Calculated properties

| compound | symmetry | theory | result |
|---|---|---|---|
| Li₂Mg₃SnP₄ | No. 121 | r2SCAN meta-GGA | density 2.60 g/cm3; atomisation energy per atom 3.19 eV/atom |
| OsGa₂ | No. 70 | r2SCAN meta-GGA | density 12.92 g/cm3; atomisation energy per atom 4.80 eV/atom |
| Ba2CaB2N4 | Cmmm | r2SCAN+rVV10 | density 4.24 g/cm3; energy relative to competing phases 10 meV per atom; atomisation energy per atom 5.58 eV/atom |
| Cs₅BaPd₉Se₁₂ | No. 67 | r2SCAN meta-GGA | density 5.76 g/cm3; energy relative to competing phases 34 meV per atom; atomisation energy per atom 3.59 eV/atom; electronic DOS g(E_F) 0.19 per eV per atom |